DFT results

PET-OMat-S (machine-learned potential) gives orthorhombic Ga₄As₃Sb (Amm2, no. 38) a G_VRH of 34.28 GPa, an E_VRH of 84.78 GPa, a Hill-averaged Poisson ratio of 0.237, a Vickers hardness (empirical model) of 5.177 GPa, a longitudinal wave speed cL in a polycrystal of 4.406 km s⁻¹ and a transverse elastic wave velocity in the polycrystal of 2.588 km s⁻¹. PBEsol predicts that trigonal Pb₆SSe₃Te₂ (P3m1, no. 156) has a G_VRH of 28.91 GPa, an E_VRH of 73.02 GPa, a Hill-averaged Poisson ratio of 0.263, a longitudinal wave speed cL in a polycrystal of 3.293 km s⁻¹ and a transverse elastic wave velocity in the polycrystal of 1.868 km s⁻¹. PET-OMat-S (machine-learned potential) predicts that monoclinic ZrHf₂N₄ (Pm, no. 6) has a G_VRH of 42.41 GPa, an E_VRH of 114.5 GPa, a Hill-averaged Poisson ratio of 0.350, a longitudinal wave speed cL in a polycrystal of 4.982 km s⁻¹, a transverse elastic wave velocity in the polycrystal of 2.391 km s⁻¹ and an elastic Debye temperature θD of 316.8 K. PET-OMAD-S (machine-learned potential) predicts that orthorhombic BaBC₇ (Amm2, no. 38) has a G_VRH of 82.72 GPa, an E_VRH of 203.7 GPa, a Hill-averaged Poisson ratio of 0.231, a longitudinal wave speed cL in a polycrystal of 8.441 km s⁻¹, a transverse elastic wave velocity in the polycrystal of 4.989 km s⁻¹ and an elastic Debye temperature θD of 701.8 K.